Calculated properties

formula; space group; system; functional; remark; result
bare Cu2O (111) substrate; -; "surface Cu atom (bonded to O, and to N of the adsorbate; 0.4 Å below the adsorbate-free surface's top heavy atom) beside reacted SiH3(NiPr2) (split into C6H16NSi (on Cu and O) and H (on Cu)), coverage 0.81 per nm²"; PBEsol ΔSCF on r²SCAN+rVV10 geometries; "its lab check passed, but had no case like this; another termination may be more stable; the surface is metastable, as it has a lower form; includes a rearrangement of the slab; its calibration, in a metal, may not carry over; other products may be lower; less sure for a transition metal in a compound"; binding energy E_b of the copper 2p3/2 level with respect to the vacuum level of the surface without adsorbates (calibrated to one measured line) 937.87 eV
amorphous InGaZnO4 slab bearing 6.9 OH per square nanometer of surface; -; band of the O-H stretch of hydrogen-bonded OH bonded to two Zn (one mode per cell) at the reacting site after the step O-H* + O-ZnEt* → (O)2Zn* + C2H6 (earlier: ZnEt2 binds at O-H and loses Et as C2H6), 1.2 nm² cell; r²SCAN+rVV10; "not checked against measurements; one small patch, and a learned potential made the glass; the product may have lower forms"; surface-normal component of the infrared intensity per cell 19 km/mol
amorphous HfO2 bearing 6.7 OH groups per square nanometer; -; "C atom (in C7H11HfN; bonded to 3 H and N; one of 2 alike) of the adsorbed product of the step O-H* + O-Hf(C5H5)(NMe2)2* → (O)2Hf(C5H5)(NMe2)* + HNMe2 (earlier: HfCp(NMe2)3 binds at O-H and loses NMe2 as HNMe2), coverage 0.84 per nm²"; r²SCAN ΔSCF on r²SCAN+rVV10 geometries; "its lab check passed, but had no case like this; one small patch, and a learned potential made the glass; the product may have lower forms"; binding energy E_b of the carbon 1s level with respect to the vacuum level of the surface without adsorbates (calibrated to one measured line) 289.77 eV
H-decorated Σ3(112)/[1-10] STGB in fcc-Ir; -; 1.38 solute atoms per nm²; r2SCAN meta-GGA; this method missed its lab check; minimum segregation energy over all sites, relative to the most stable bulk Ir site (negative if bound) -0.71 eV
Si(110), with one H on each top Si atom, then modified (added HCl: 3.2 per nm²); -; recoil ejection of SiHCl2 from the surface, kick along the outward normal to the group SiHCl2 as a whole, which has 1 Si-Si bond to the surface and whose Si lies 1.43 Å below the highest atom, 1.25 nm² cell at 0 K; r²SCAN molecular dynamics; not checked against measurements; "estimated final outward KE of escaped SiHCl2 following a recoil of 5.125 eV 0.09 eV; estimated final outward KE of escaped SiHCl2 following a recoil of 5.407 eV 0.31 eV"
InP; -; Si–O complex (Si_In–O_P), charge +1, spin 1/2, about Cs symmetry, nucleus: P with 4 In at 2.54 to 2.57 Å, 2.54 Å from the atom with the most spin, mean of 2 alike; PBEsol on HSE06 geometries; "this charge is never the stable one; the isotropic part lacks core polarization; in a test radical the isotropic part was over 25% off the all-electron value"; "isotropic ³¹P hyperfine coupling constant 55.7 MHz; b(³¹P) (A∥ = a + 2b) 14.5 MHz"
TiN; Fm-3m; ordered alloy with Zr substituting for 1 of 8 Ti atoms, neutral Ti7ZrN8 cell of symmetry Fm-3m, in tension along [100], other stresses relaxed; DFT (PBEsol); "not checked against measurements; earlier instabilities weren't tested; the pure host has one before its peak"; "theoretical tensile strength, taken at the first true-stress peak 34.2 GPa; engineering strain corresponding to the ideal tensile strength 13.8 %; change in ideal tensile strength relative to the pure host -3.7 %"
initially clean W(110) after adsorption of 3.5 I atoms per nm²; -; reaction 1/2 I2(g) → I(surface), 0.85 nm² cell; rev-vdW-DF2//r²SCAN+rVV10; r2SCAN+rVV10 missed its lab check; "mean energy of reaction for building up this coverage from zero -2.48 eV; interval-averaged reaction energy (coverage from 1.2/nm² to the current coverage) -2.48 eV"
OH-terminated m-ZrO2(-111) (4.5 bridging OH nm⁻²); -; "surface Zr atom (bonded to 6 O, and to N of the adsorbate; 1.5 Å below the adsorbate-free surface's top heavy atom) beside the adsorbed product of the step O-Hf(NMe2)3* + H2O → O-Hf(NMe2)2(OH)* + HNMe2 (earlier: Hf(NMe2)4 binds at O-H and loses NMe2 as HNMe2), coverage 0.75 per nm²"; r²SCAN ΔSCF on r²SCAN+rVV10 geometries; "its lab check passed, but had no case like this; the product may have lower forms; less sure for a transition metal in a compound"; "ΔBE(Zr 3d5/2) vs. the substrate peak -0.08 eV; Zr 3d5/2 initial-state shift vs. the substrate line -0.09 eV; Zr 3d5/2 final-state shift vs. the substrate line 0.01 eV"
In diffusion along the Σ7 (21-30)[0001] symmetric tilt grain boundary in hcp Ru; -; -; RPBE; the same calculation in r2SCAN missed its lab check; "activation energy for migration of the In–vacancy pair on Ru sites along [0001] 2.44 eV; migration energy of the In interstitial or interstitialcy along [0001] 3.19 eV"
HfCpCl3 adsorbed on Si-terminated HfSi(210) (axes b < c < a); -; -; r²SCAN+rVV10//rev-vdW-DF2; the same calculation in rev-vdW-DF2 missed its lab check on binding energies; "adsorption Gibbs free energy ΔG_ads(T, p) at T = 200 °C and p = 10 Pa, harmonic approximation -0.96 eV; adsorption Gibbs free energy ΔG_ads(T, p) at T = 300 °C and p = 10 Pa, harmonic approximation -0.65 eV; adsorption Gibbs free energy ΔG_ads(T, p) at T = 400 °C and p = 10 Pa, harmonic approximation -0.35 eV"
a-In-Ga-O (cation ratio In:Ga = 1:2); -; O atom (bonded to 2 Ga at 1.83 Å), defect-free, quenched sample 7; r2SCAN meta-GGA; "such values missed their lab check; a learned potential made the glass"; "nuclear quadrupole coupling constant C_Q of ¹⁷O 4.77 MHz; electric field gradient asymmetry parameter 0.80"
amorphous In-Ga-Zn oxide (In:Ga:Zn = 2:3:1); -; "O atom (bonded to 1 In, 2 Ga and 1 Zn; 3.98 Å from the defect) at an O vacancy (charge +2; the missing O was bonded to 4 In; nearest metals In at 2.0 Å, In at 2.3 Å, In at 2.3 Å, In at 2.4 Å and Ga at 3.8 Å)"; r2SCAN meta-GGA; "not checked against measurements; a learned potential made the glass; includes a lasting rearrangement of the glass; without the cell's charged background, about 0.2 eV higher per unit of positive charge; with the core hole its sign may differ"; "initial-state chemical shift of the O 1s binding energy from its mean in the defect-free film 1.19 eV; defect-induced initial-state shift in the O 1s binding energy of the same atom 0.18 eV"
surface reaction Al(CH3)ClI* → Al(CH3)I* + Cl* over θ-CuAl2(101) (Al/Cu termination); -; -; r²SCAN+rVV10//rev-vdW-DF2; the same calculation in rev-vdW-DF2 missed its lab check; "activation barrier relative to the adsorbed reactant 0.07 eV; transition-state energy referenced to the vapour-phase reactant -1.75 eV"
short-circuited Ru(0001)/Hf0.5Zr0.5O2(111)/Ru(0001) capacitor with a polar Pca2_1 film; -; 6 cation planes thick, ordered alloy, hcp Ru strained to fit the film, abrupt single-domain model, polarization counted from cubic fluorite, with Zr in place of all the outermost cations at its top interface, at the bottom electrode; TASK on r²SCAN+rVV10 geometries; "the same calculation in r2SCAN+rVV10 missed its lab check; includes any change in the interface's bonding"; ferroelectric modulation of the electron barrier height (polarisation away from minus towards the electrode) -0.21 eV
sapphire (Al2O3); -; Ga–C complex (Ga_Al–C_O), charge +2; r2SCAN meta-GGA; such values missed their lab check; initial-state chemical shift of the oxygen 1s binding energy for one atom 4.7 Å from the centre of the defect, referenced to the perfect lattice 1.05 eV
aqueous-phase deprotonation reaction [Zn(C2H3N3)2(H2O)4]²⁺ → [Zn(C2H2N3)(C2H3N3)(H2O)4]⁺ + H⁺; -; ligand, in any protonation state: 1,2,4-triazole; ωB97M-V/SMD//B3LYP-D4 with no outer waters and a literature proton hydration energy; "this method missed its lab check; the method's mean absolute error on like measurements is 4.1 log units"; "acid dissociation exponent at 25 °C 4.3; standard Gibbs free energy of reaction at 25 °C 24.6 kJ/mol"
the fourth transition state in the aqueous cleavage of the Si-N bond of Si(NH2)(OH)2-NHSiH3 (a cluster model of silicon nitride) by water (helped by NH3); -; "3 further explicit waters, etchant at 1 mol/L, associative path; at this point: H transfer"; ωB97M-V/SMD//B3LYP-D4; -; "Si-N Wiberg bond order (bond to the leaving group) 0.39; q_IAO(central Si) 1.82 e; IAO charge on the leaving N -0.92 e"
Al2Au; Fm-3m; B diffusing interstitially, at rest B takes a site of Au and pushes that atom out; r²SCAN+rVV10 + harmonic transition-state theory on rescaled r²SCAN geometries and vibrations; "not checked against measurements; the lowest interstitial has a host atom off its site, which may take a high barrier to reach; the barrier differs much at the rougher settings that chose the path; most of the impurity would be trapped at vacancies, so a measured diffusivity would be lower"; "log10 of the diffusion coefficient in m²/s at 100 °C -14.6; log10 of the diffusion coefficient in m²/s at 400 °C -10.9; log10 of the diffusion coefficient in m²/s at 800 °C -9.2; activation energy for diffusion from the Arrhenius slope at 400 °C 0.61 eV; base-10 logarithm of the Arrhenius prefactor for diffusion in m²/s at 400 °C -6.3"
a-Ga-Zn-O (cation ratio Ga:Zn = 1:1); -; "O atom (bonded to 1 Ga and 2 Zn; 3.11 Å from the defect) at an O vacancy holding one H (charge -1; as H on metal; the missing O was bonded to 2 Ga and 1 Zn; nearest metals Ga at 1.8 Å, Ga at 1.8 Å, Zn at 2.4 Å, Zn at 3.0 Å and Zn at 3.3 Å)"; r2SCAN meta-GGA; "not checked against measurements; a learned potential made the glass; metals trap two of the electrons; without the cell's charged background, about 0.2 eV higher per unit of positive charge; with the core hole its sign may differ"; "initial-state chemical shift of the O 1s binding energy from its mean in the defect-free film -0.82 eV; defect-induced initial-state shift in the O 1s binding energy of the same atom -0.51 eV"
zircon (ZrSiO4); -; Ca at the Si position; G₀W₀@r²SCAN + r²SCAN relaxation energies; "a charge may not be stable; the host's gap may be too narrow; the carriers probably lie mostly on the host's atoms; not converged with the cell's size; not checked against measurements"; "charge-state transition level (3+/2+) referenced to the VBM 0.56 eV; charge-state transition level (2+/+) referenced to the VBM 1.49 eV"
one P atom on free-standing monolayer 1H-MoS2 with two S vacancies, one in each face and as close as they can be; -; -; RPBE-D3(0) on r²SCAN+rVV10 geometries; "r2SCAN+rVV10 missed the one such barrier measured; bonds of the sheet break open; partly strain, at r2SCAN+rVV10's lattice constant"; "energy of the penetration transition state with respect to the isolated atom -2.17 eV; saddle-point energy for passage through the sheet, relative to the pristine-sheet adatom -1.31 eV"
PSG with a cation fraction P/(P + Si) of 1/9 (model Si32P4O74); -; one NO molecule, at one cell's bottleneck, in a ring of 6 Si, 2 P and 8 O atoms, centred 1.5 Å from the nearest atom of the undisturbed glass, closest contact N to O 2.16 Å; rev-vdW-DF2 on r²SCAN+rVV10 geometries; "not checked against measurements; the glass is a bond-switching model; the search can miss sites where the gas takes an electron or reacts"; "bottleneck energy of the easiest permeation path through the glass, relative to the permeant in vacuum 0.87 eV; migration barrier from the lowest-energy site to the highest saddle point on the most favorable path through the glass 1.13 eV"
an O vacancy with added Se near the interface of amorphous Al2O3 on amorphous InGaZnO4; -; 0.2 Å into the amorphous InGaZnO4 from interface 1; r2SCAN meta-GGA; "one site in one model; one charge is only metastable; the glass itself may hold the carrier; the passivant doesn't stay bonded at the defect; includes a wider rearrangement of the stack; an unsure charge correction; its depth differs with its charge; the same calculation in HSE06 missed its lab check"; E_t − E_v (+4/+3), a-InGaZnO4 2.26 eV
gaseous AlMe2(hmds); -; name: (bis(trimethylsilyl)amido)dimethylaluminium; binary-encounter-Bethe (BEB) theory on G0W0 levels//ωB97X-D3(BJ); not checked against measurements; "electron-impact total ionization cross section (TICS) at 10 eV 0.186 Å²; electron-impact total ionization cross section (TICS) at 12 eV 1.38 Å²; electron-impact total ionization cross section (TICS) at 15 eV 5.39 Å²; electron-impact total ionization cross section (TICS) at 20 eV 14.8 Å²; electron-impact total ionization cross section (TICS) at 30 eV 27.4 Å²; electron-impact total ionization cross section (TICS) at 50 eV 36.7 Å²"
MgO; Fm-3m; B on Mg's site next to Na on Mg's site, charge -1, spin 1/2, about Cs symmetry, nucleus: Mg with 6 O at 2.05 to 2.13 Å and 1 B at 2.53 Å, 2.53 Å from the atom with the most spin, mean of 2 alike; HSE06 hybrid DFT; the isotropic part lacks core polarization; "smallest-magnitude principal value of the ²⁵Mg hyperfine tensor -4.13 MHz; ²⁵Mg HFC principal component A_ii (middle in magnitude) -4.21 MHz; largest-magnitude ²⁵Mg A-tensor eigenvalue -4.59 MHz"
AlIr; Pm-3m; Si diffusing by the vacancy mechanism, on Al's site, paired with a vacancy of Al; PBEsol on r²SCAN geometries; not checked against measurements; solute–vacancy binding energy (positive = attractive) 0.31 eV
BN; F-43m; C on B's site next to O on N's site, charge -1, spin 1/2, about Cs symmetry, nucleus: N with 3 B at 1.48 to 1.49 Å, 2.32 Å from the atom with the most spin; HSE06 hybrid DFT; -; "¹⁴N Fermi contact hyperfine constant 31.9 MHz; nitrogen-14 anisotropic hyperfine parameter (A∥ − a)/2 4.60 MHz; ¹⁴N quadrupole coupling constant e²qQ/h -2.62 MHz; asymmetry parameter η 0.07; Voronoi spin population of the atom 0.080 electrons; s-orbital spin population in the atom's PAW sphere 0.011 electrons"
aqueous conversion of [MoO(C3H2O4)(OH)(H2O)2] (distorted octahedral, doublet, ligand bound by 2 carboxyl O) to [MoO(C3H2O4)(OH)(H2O)] (trigonal bipyramidal, doublet, ligand bound by 2 carboxyl O); -; "balanced by liquid water; ligand, in any protonation state: malonate"; ωB97M-V/SMD//B3LYP-D4 with no outer waters; not checked against measurements; standard Gibbs free energy change at 25 °C 7.9 kJ/mol
NH2 on (CH3)3CN-precovered Mo(321) (3.0 (CH3)3CN/nm²); -; 1.67 nm² cell; optB88-vdW//rev-vdW-DF2; "the same calculation in rev-vdW-DF2 missed its lab check on clean surfaces; the layer has a lower arrangement that the search missed; the search may have missed a lower arrangement of the layer"; E_f (vs. NH3(g), H2(g)) -1.55 eV
a single Co adatom on Cu(111) with W in a quarter of its top layer; -; -; DFT (PBEsol); "functionals disagree on its spin; the added element's arrangement is assumed"; "nearest-neighbor W distance at the saddle point of the minimum-barrier hop 2.23 Å; transition-state height above the clean surface's topmost atom, for the lowest-barrier hop 1.38 Å; Bader charge at the saddle point for the most favorable hop -0.01 e; unsigned Hirshfeld spin moment of the adatom in the transition state for the easiest hop 0.98 μB"
anatase TiO2; I41/amd; N on O's site, net spin 2 μB at charge +3 and 1 μB at charge +2, in a metastable form at charge +3; HSE06 hybrid DFT; "one charge is never the lowest (negative U); one vibration describes it poorly; such values missed their lab check"; "Huang–Rhys factor in charge state +3, starting from the geometry of charge state +2 53; effective phonon energy ħΩ in charge state +3, along the +3/+2 configuration coordinate 25 meV; Huang–Rhys factor in charge state +2, starting from the geometry of charge state +3 52; effective phonon energy ħΩ in charge state +2, along the +3/+2 configuration coordinate 28 meV; emission linewidth at 0 K for electron capture by the +3 charge state 0.47 eV"